Calculated properties

r2SCAN+SOC predicts that p-type carriers in As$_4$Si$_2$Sr$_3$ (space group No. 15) (remark: The undoped crystal's own electrons and holes change the coefficient by 10 μV/K or more up to 10¹⁸ per cm³ at 900 K, and the second set's often at heavier doping and lower temperature too. Those values hang on the gap, and on giving electrons and holes the same relaxation time. r2SCAN usually makes a gap too narrow. HSE06 gives these bands a gap of 1.47 eV) has a S (600 K, doping 1e+18 cm⁻³) of 659 uV/K, a S (600 K, doping 1e+19 cm⁻³) of 462 uV/K, a S (600 K, doping 1e+20 cm⁻³) of 274 uV/K and a S (600 K, doping 1e+21 cm⁻³) of 105 uV/K.
r2SCAN+SOC gives electrons in the conduction band of keatite O$_2$Si a S (600 K, doping 1e+18 cm⁻³) of -500 uV/K, a S (600 K, doping 1e+19 cm⁻³) of -304 uV/K and a S (600 K, doping 1e+20 cm⁻³) of -130 uV/K.
HSE06+SOC predicts that p-type carriers in ordered CuGaTe$_{0.5}$S$_{1.5}$ (space group No. 5) has a S (600 K, doping 1e+18 cm⁻³) of 646 uV/K, a S (600 K, doping 1e+19 cm⁻³) of 450 uV/K, a S (600 K, doping 1e+20 cm⁻³) of 267 uV/K and a S (600 K, doping 1e+21 cm⁻³) of 131 uV/K.
HSE06+SOC gives electrons in the conduction band of Mg$_2$O$_4$Pd (space group No. 65) a S (600 K, doping 1e+18 cm⁻³) of -687 uV/K, a S (600 K, doping 1e+19 cm⁻³) of -490 uV/K, a S (600 K, doping 1e+20 cm⁻³) of -300 uV/K and a S (600 K, doping 1e+21 cm⁻³) of -136 uV/K.
HSE06+SOC gives p-type carriers in γ-O$_2$Te (space group No. 19) a S (600 K, doping 1e+18 cm⁻³) of 755 uV/K, a S (600 K, doping 1e+19 cm⁻³) of 557 uV/K, a S (600 K, doping 1e+20 cm⁻³) of 359 uV/K and a S (600 K, doping 1e+21 cm⁻³) of 165 uV/K.
HSE06 gives electrons in the conduction band of BrOPr (space group No. 129) a S (600 K, doping 1e+18 cm⁻³) of -700 uV/K, a S (600 K, doping 1e+19 cm⁻³) of -503 uV/K, a S (600 K, doping 1e+20 cm⁻³) of -316 uV/K and a S (600 K, doping 1e+21 cm⁻³) of -167 uV/K.
r2SCAN+SOC predicts that p-type carriers in ordered Ga$_{0.25}$Al$_{0.75}$P (space group No. 215) has a S (600 K, doping 1e+18 cm⁻³) of 675 uV/K, a S (600 K, doping 1e+19 cm⁻³) of 477 uV/K, a S (600 K, doping 1e+20 cm⁻³) of 282 uV/K and a S (600 K, doping 1e+21 cm⁻³) of 110 uV/K.
HSE06+SOC predicts that p-type carriers in ζ-Nb$_2$O$_5$ has a S (600 K, doping 1e+18 cm⁻³) of 747 uV/K, a S (600 K, doping 1e+19 cm⁻³) of 549 uV/K, a S (600 K, doping 1e+20 cm⁻³) of 351 uV/K and a S (600 K, doping 1e+21 cm⁻³) of 165 uV/K.